Task: estimate the PBEsol result for SrLa₂HfO₆ (R3̄).
Answer: theoretical bandgap 4.00 eV

Q: What does v2-sregTM give for CaMg (Pm3̄m)?
A: The theoretical bandgap is 0.00 eV.

Task: estimate the PBEsol result for Co3Pd2Si5 (P4/mmm) (on the lattice of Co3Ni2Si5).
Answer: theoretical bandgap 0.00 eV

Q: What does r²SCAN give for orthorhombic CsPbBr₃?
A: The theoretical bandgap is 3.28 eV.

Q: What does GW (G₀W₀@HSE06) give for AgNCO (Pm)?
A: The theoretical bandgap is 3.71 eV.

Task: estimate the AM05 result for TaAu3 (Pmmn) (on the lattice of ZrAu3).
Answer: theoretical bandgap 0.00 eV

Q: What does PBEsol give for Y3NbO7 (Cmcm)?
A: The theoretical bandgap is 2.89 eV.

Task: estimate the HSE06 result for KLiCdS₂ (C2/m).
Answer: theoretical bandgap 3.00 eV

Q: What does WC give for InAl₃N₃As (Cm)?
A: The theoretical bandgap is 0.00 eV.

Task: estimate the BLYP result for NbCoCu4 (F-43m).
Answer: theoretical bandgap 0.00 eV

Q: What does HISS give for C12H4N2Se2 (P-1) (on the lattice of C12H4N2S2)?
A: The theoretical bandgap is 1.04 eV.

Task: estimate the HSE12 result for Ga₅Al₃Se₅S₃ (P3m1) (at 3 GPa).
Answer: theoretical bandgap 1.63 eV

Task: estimate the v2-sregTM result for Sr5CaO6 (C2/m) (-3% biaxial strain in the (010) plane).
Answer: theoretical bandgap 3.12 eV

Task: estimate the AM05 result for CsAlS₂ (C2/c).
Answer: theoretical bandgap 3.49 eV

Task: estimate the r²SCAN result for BaAl₂SnO₆ (P4/mmm) (at 8 GPa) (remark: doubtful: the gap is so narrow that the bands may be crossed or inverted).
Answer: theoretical bandgap 0.04 eV

Task: estimate the r²SCAN result for ordered GaAs₀.₄Sb₀.₆ (R3̄m) (on the lattice of In5As2Sb3).
Answer: theoretical bandgap 0.00 eV

Q: What does HSE06 give for Sc₂CoAs (Amm2) (+2.4% biaxial strain in the (010) plane)?
A: The theoretical bandgap is 0.00 eV.

Task: estimate the HSE06 result for Sn₄Te₃SeH₄I₄ (R3m).
Answer: theoretical bandgap 0.55 eV

Q: What does HISS give for ordered ScTe₀.₅S₀.₅ (R3̄m)?
A: The theoretical bandgap is 0.00 eV.

Task: estimate the HSE06 result for NiAg6 (I4/mmm).
Answer: theoretical bandgap 0.00 eV

Task: estimate the rMS-RPBEl result for Cd₂Pb₄Se₃S₃ (P1).
Answer: theoretical bandgap 1.14 eV

Q: What does HSE06 give for ErLa₂O₄Cl (P4/mmm) (remark: not the ground state; doubtful: the run may have ended in a false, metastable or unconverged electronic or spin state)?
A: The theoretical bandgap is 0.00 eV.

Q: What does HSE06 give for Nb (Im3̄m) (+3.6% shear strain between [110] and [001])?
A: The theoretical bandgap is 0.00 eV.
Measurements on unstrained Nb (Im-3m) find a band gap of 0 eV (a metal, no gap).

Task: estimate the PBEsol result for CrHfF₆ (I4/mmm) (at 6 GPa) (remark: doubtful: the gap is so narrow that the bands may be crossed or inverted).
Answer: theoretical bandgap 0.05 eV